Computed values

Compound & Symmetry & Functional & Result \\
\hline
KLiYCl5 & C2/c & r2SCAN+rVV10 & electron effective mass in a direction tilted 5 degrees from the c axis 0.77 m0; me* at 5° from the (100) plane normal 5.0 m0; electron effective mass me* along the b direction 29 m0 \\
Sb2Te2S & R-3m & r2SCAN+rVV10 & electron eff. mass (ab plane) 0.11 m0; electron m* (∥ c) 0.14 m0 \\
K2BaCeO4 & P2/m & r²SCAN & electron effective mass me* along the b direction 14 m0 \\
C16H26N2S2 & P-1 & r2SCAN+rVV10 & me* at 14° from the (010) plane normal 2.0 m0; conduction-band effective mass at 16° from the a axis 7.2 m0; electron effective mass at 12° from the normal to the ab plane 18 m0 \\
YBi2ScO6 & R3 & r²SCAN & electron eff. mass (ab plane) 0.83 m0; electron m* (∥ c) 0.67 m0 \\
C18H30Br2N6O8 & P-1 & r2SCAN+rVV10 & effective electron mass at 6° to the [10−1] direction 1.3 m0; conduction-band effective mass at 11° to the b direction 6.1 m0; me* at 22° from the (100) plane normal 28 m0 \\
K5NaH6 & C2/m & r²SCAN & electron effective mass at 3° from the normal to the ab plane 0.36 m0; conduction-band effective mass at 3° from the a axis 0.77 m0; electron effective mass me* along the b direction 0.91 m0 \\
C32H22O2 & P-1 & r2SCAN+rVV10 & effective electron mass at 24° to the [1−1−1] direction 1.3 m0; conduction-band effective mass at 32° from the a axis 2.0 m0; effective electron mass at 25° to the [1−11] direction 9.4 m0 \\